Computed values

Hg6Si2O7 [C2/m], -0.5% uniaxial strain along [010] by PBE → effective mass of electrons 0.48 m₀
MoVS4, 2D slab, -1% uniaxial strain in its plane, at right angles to a shortest lattice vector by PBEsol → cell length a 3.146 Å, unit-cell edge length b 5.396 Å, average nearest-neighbor distance ⟨dNN⟩ 2.344 Å, thickness t measured between outermost atomic centres 3.072 Å, minimum distance from Mo to its nearest neighbors 2.373 Å, longest Mo bond length in the first coordination shell 2.385 Å
tetragonal LaBiAl2O6 [#123] by PBE → mean atomic volume 11.0 Å³ per atom
monoclinic HgBi2 [#14], on the lattice of RhBi2 by PBEsol → average nearest-neighbor distance ⟨dNN⟩ 2.794 Å, mean distance d_avg of the 6 nearest atoms from the Hg site 2.855 Å